Na2Sn2S3 (No. 199) was studied in r2SCAN, where its density equals 3.58 g/cm³, its energy above competing phases equals 50 meV/atom and its cohesive energy equals 3.34 eV/atom. ZnSeO3 (No. 62) was studied in r2SCAN+rVV10, where its bulk modulus equals 105 GPa. GeSiB5 (C2) was studied in r2SCAN+rVV10, where its volume equals 10.8 Å³/atom. Within HSE06, MgZr4N6 (No. 2) is found to have a theoretical least direct gap of 1.64 eV, a density of 5.62 g/cm³ and an energy above competing phases of 38 meV/atom. LaBe2N2 (I4/mcm) was studied in r2SCAN+rVV10, where its bulk modulus equals 139 GPa. Within r2SCAN, Cd2SeS (R3m) is found to have a bulk modulus of 56 GPa. LiAl2TaN4 (Pmn21) was studied in r2SCAN, where its hydrostatic piezoelectric coefficient equals 3.1 pC/N, its least principal strain coefficient in a field along the polar axis equals -3.4 pC/N, its largest piezoelectric shear coefficient equals 10.2 pC/N, its largest coupling of a shear thickness vibration equals 7.6 % and its sensing figure of a clamped film equals 9.2 GV/m. CrNi (No. 123) was studied in r2SCAN, quasi-harmonic to first order, where its mean linear thermal expansion at 300 K by r2SCAN equals 11.7 10⁻⁶/K, its mean linear thermal expansion from 300 to 1000 K by r2SCAN equals 12.5 10⁻⁶/K, its mean Grüneisen parameter at 300 K by r2SCAN equals 1.60 and its thermal pressure coefficient at 300 K by r2SCAN equals 5.31 MPa/K. Within r2SCAN, Sc2AlTi4Ge2N10 (No. 164) is found to have a density of 4.97 g/cm³, an energy above competing phases of 83 meV/atom, a cohesive energy of 5.95 eV/atom and a states at Fermi level of 0.26 per eV per atom. The (40-41) surface of Sr3LaTiNb3O12 (R-3m) was studied in r2SCAN, where its surface energy equals 1.42 J/m2. Within r2SCAN+rVV10, Si2(CN2)N2 (No. 9) is found to have an energy of formation of -0.81 eV/atom. Within r2SCAN, CrMnSi4 (No. 123) is found to have a largest atomic moment of 1.22 μB, a magnetisation of 0.16 T, a size of the spin polarisation at Fermi level of 69 % and a lead of parallel spins over the best other order of 7 meV per magnetic atom. Within r2SCAN, TlBaAsO4 (Pnma) is found to have a density of 6.57 g/cm³, an energy above competing phases of 9 meV/atom and a cohesive energy of 4.63 eV/atom. Ca2LuSe2S (No. 164) was studied in r2SCAN, from the optical spectrum, where its plasma energy of the free electrons equals 3.51 eV. Within HSE06, Mg12SeS22 (No. 147) is found to have a density of 2.66 g/cm³ and an energy above competing phases of 45 meV/atom. NiGa12O19 (No. 1) was studied in r2SCAN, where its bulk modulus equals 182 GPa.